SrIr2Zn in R-3m, Ni substituting for Ir, 1 in 16 by HSEsol -> near-Fermi-level density of states (DOS, window half-width ≈ 0.4 eV) 0.427 states/eV per atom
NbVF6 in Fm-3m, Mo substituting for Nb, 1 in 4 by r²SCAN (remark: not the ground state) -> near-Fermi-level density of states (DOS, window half-width ≈ 0.4 eV) 0.432 states/eV per atom, spin polarization around the Fermi energy 99.99 %, total spin moment ms of the cell 17 Bohr magnetons, maximum atom-resolved spin moment 2.149 Bohr magnetons
La6S2SbTe3 in #12, sulfur-site phosphorus, 1/6 substitution by HSE -> near-Fermi-level density of states (DOS, window half-width ≈ 0.4 eV) 0.396 states/eV per atom
nickel diphosphate in #12, neutral oxygen monovacancy (site 3 of 3), 33-site supercell, all Δμ = 0 relative to the elemental phases by LDA (remark: not the ground state; doubtful: it includes the strain energy of another functional's geometry) -> E_f 4.28 eV
Ag3Sn in #44, (100)-oriented surface, film thickness 9.4 Å by GGA-PBEsol -> γ_surf 0.84 J m⁻²
IrSi2Y2 in #12, silicon-site zinc (next to 1 Ir, 1 Si and 7 Y), 1/12 substitution by r²SCAN (remark: doubtful: the average over energy may be far from the value at the Fermi level itself, and can even change the other way) -> near-Fermi-level density of states (DOS, window half-width ≈ 0.4 eV) 0.538 states/eV per atom
Cd2S3SeZn2 in #8 by r²SCAN -> directionally averaged hole effective mass (harmonic mean) 0.409 mₑ, Voigt–Reuss–Hill shear modulus 22.93 GPa, modulus of elasticity (Hill average) 61.55 GPa, polycrystalline Poisson's ratio ν (Hill average) 0.342, polycrystalline longitudinal elastic wave velocity vl 4.485 km/s, transverse wave speed cT in a polycrystalline solid 2.196 km/s
FeMn in #164 by GGA-PBEsol -> near-Fermi-level density of states (DOS, window half-width ≈ 0.2 eV) 1.180 states/eV per atom, mean Fermi velocity ⟨vF⟩ 3.118 10⁵ m/s
ordered PbS0.75Te0.25 in #6, neutral lead monovacancy (site 1 of 4), 32-site supercell, all Δμ = 0 relative to the elemental phases by SCAN (remark: doubtful: it includes the strain energy of another functional's geometry) -> E_f 2.27 eV
Pb7S3SeTe3 in #8, neutral lead monovacancy (site 6 of 7), 42-site supercell, all Δμ = 0 relative to the elemental phases by HSE (remark: doubtful: it includes the strain energy of another functional's geometry) -> E_f 2.34 eV
InGa4AlP6 in Pmm2, B substituting for Ga (site 2 of 4), 1 in 8 by BLYP+D3 (remark: doubtful: it includes the strain energy of another functional's geometry) -> substitution energy E_sub 1.08 eV
Hf2VZn in P4/mmm, (110) surface, 11.6 Å film by GGA-PBEsol -> near-Fermi-level density of states (DOS, window half-width ≈ 0.2 eV) 1.272 states/eV per atom